Simulation summary

amorphous HfO$_{2}$ with 6.7 OH/nm², reaction O-H* + SiCl4 → O-SiCl3* + HCl, lateral cell area: 1.19 nm² by optB88-vdW//r²SCAN+rVV10 (remark: not checked against measurements; one patch of a glass that a learned potential made) → reaction energy (from the separated reactants to the adsorbed products) -1.21 eV, reaction energy (from the separated reactants to the separated products) -0.88 eV, desorption energy of the gaseous product 0.33 eV
bare ruthenium(0001), reaction C8H20NSi* → CH2* + C7H18NSi* at a full inhibitor layer of butyl(dimethylamino)dimethylsilane (bound by SiMe2(nBu)(NMe2) → SiC8H20N* + ½ H2; 1.9 per nm²), lateral cell area: 1.57 nm² by r²SCAN+rVV10 (remark: this method missed its lab check on layers' densities and losses; the products may lie far above their lowest places) → reaction energy (to the adsorbed products) -0.33 eV
clean TiN(100), reaction CoCp2 → C10H9Co* + H* (by C-H scission, with the H going to the surface's N; CoCp2 = bis(cyclopentadienyl)cobalt), lateral cell area: 1.16 nm² by RPBE//r²SCAN+rVV10 (remark: not checked against measurements) → reaction energy (from the separated reactants to the adsorbed products) 1.37 eV
amorphous SiO$_{2}$ with 4.1 OH/nm², MoCl5 adsorbed on a full inhibitor layer of phenol (bound by phenol + OH* → C6H5O* + H2O; 4.1 per nm²), less one molecule per cell,, 1.45 nm² surface unit cell, gas-phase pressure of 10 Pa by transition-state theory on HSE06-D3(BJ)//r²SCAN+rVV10 (remark: not checked against measurements; one patch of a glass that a learned potential made; the slab has a lower form; with estimated vibrations) → log10 of the equilibrium fractional coverage by the intact molecule, ignoring reactions (400 °C) -7.5